Simulation summary

* missing O atom with F added, near the boundary of amorphous Al2O3 on amorphous InGaZnO4, 2.0 Å into the a-Al2O3 from interface 2: HISS (remark: one site in one model; shallow levels aren't counted) lowest-formation-energy charge state across the whole amorphous InGaZnO4 band gap 1 e
* Sn_Ga+H near the a-SiO2/a-InGaZnO4 interface (model 2), 6.3 Å into the a-InGaZnO4 from interface 1: HSE06 (remark: one site in one model; shallow levels aren't counted) lowest-formation-energy charge state across the whole amorphous InGaZnO4 band gap 2 e
* O vacancy near the amorphous HfO2/amorphous InGaZnO4 interface, mixed Ga/Zn coordination (1 Ga, 2 Zn), 1.4 Å inside a-InGaZnO4 from interface 1: HISS (remark: one site in one model; shallow levels aren't counted; includes a wider rearrangement of the stack; a lower structure may be missing) lowest-formation-energy charge state across the whole amorphous InGaZnO4 band gap 2 e